Computed values

Calculations on Ge on Cd's site in zinc-blende CdTe (F-43m) (net spin 0 μB at charge +2 and 1 μB at charge +1) with HISS + one-dimensional multiphonon theory with HSE06 coupling (remark: other routes probably dominate; depends on where the coupling is taken; such values missed their lab check badly, and real capture can be far faster) yield a hole-capture cross section of the +1 charge state at 300 K, direct multiphonon process of 3.4e-20 cm².
With r²SCAN on r²SCAN+rVV10 geometries, we obtain for intact adsorbed RuO4 on fully NH-covered TiN(111), with NH on the N sites that continue the bulk lattice (coverage 1.08 per nm²) (remark: an idealized termination; a bond of the surface opens) an adsorbate-modified work function of 4.86 eV.
Calculations on SiH2I adsorbed on Ni-terminated δ-Ni2Si(100) (axes b < a < c) precovered with 22.9 Ni per nm² (1.05 nm² cell) with rev-vdW-DF2 (remark: an adsorbed state may be short-lived) yield a nearest surface Ni distance from adsorbate Si of 2.16 angstrom, a nearest surface Ni distance from adsorbate H of 1.61 angstrom, a nearest surface Ni distance from adsorbate I of 2.56 angstrom, a d$_{max}$(Si-H) within the adsorbate of 1.67 angstrom and an adsorbate Si–I bond length of 2.71 angstrom.
Calculations on the point defect Al$_{\mathrm{C}}$ in 3C-CSi (charge +3, 2 unpaired electrons, Al relaxed off the site, like an interstitial beside a vacancy) with HSE06 (partly with r²SCAN force constants) + T-matrix (remark: not checked against measurements; the defect's scattering is probably a little low; a charged defect's resonance can depend on the cell's size; leaves out scattering by the defect's spin or reorientation; from a small supercell, whose images affect the defect strongly) yield a f$_{res}$,min from the phonon scattering phase shifts, sharp or broad resonance of 4.9 THz.